DFT results

compound	symmetry	case	theory	remark	result
palladium zirconium phosphide PdZrP2	No. 129	-	PBE	-	density ρ 6.698 g/cm3; mean nearest-neighbor separation 2.606 Å; a 3.740 Å; unit-cell parameter c 9.204 Å; mean distance d_avg of the 8 nearest atoms from the Pd site 2.579 Å
Zn4GeSiO8	No. 156	-	PBEsol	-	density ρ 5.316 g/cm3; mean nearest-neighbor separation 1.817 Å; a 5.986 Å; unit-cell parameter c 4.935 Å; mean distance d_avg of the 6 nearest atoms from the Zn site 2.135 Å
cubic SrNbO3	-	-2% uniaxial strain along [001]	PBEsol	-	density ρ 5.919 g/cm3; mean nearest-neighbor separation 2.158 Å; shortest center-to-vertex distance in the Sr coordination polyhedron 2.819 Å; d_max from Sr to its first coordination shell 2.853 Å; mean transverse strain ε_trans 0.426 %
Fe3Co2Mn	Cmmm	-	PBE	-	density ρ 8.216 g/cm3; mean nearest-neighbor separation 2.457 Å; a 4.037 Å; unit-cell parameter b 12.10 Å; unit-cell parameter c 2.817 Å; mean distance d_avg of the 14 nearest atoms from the Mn site 2.625 Å
lead zinc nitride PbZn2N2	No. 164	-	PBE	-	density ρ 8.497 g/cm3; mean nearest-neighbor separation 2.239 Å; a 3.546 Å; unit-cell parameter c 6.568 Å; mean distance d_avg of the 6 nearest atoms from the Pb site 2.810 Å
potassium lanthanum titanium oxide KLaTi2O6	No. 123	-	r2SCAN	-	density ρ 5.149 g/cm3; mean nearest-neighbor separation 2.098 Å; a 3.901 Å; unit-cell parameter c 7.834 Å; mean distance d_avg of the 6 nearest atoms from the Ti site 1.961 Å
FePt2Pd intermetallic	No. 123	-	PBEsol	not the ground state	density ρ 16.14 g/cm3; mean nearest-neighbor separation 2.717 Å; a 3.850 Å; unit-cell parameter c 3.834 Å; mean distance d_avg of the 12 nearest atoms from the Pd site 2.719 Å
HfTaCN	R3m	-	r2SCAN	-	density ρ 14.02 g/cm3; mean nearest-neighbor separation 2.229 Å; a 3.178 Å; unit-cell parameter c 15.66 Å; mean distance d_avg of the 6 nearest atoms from the Ta site 2.237 Å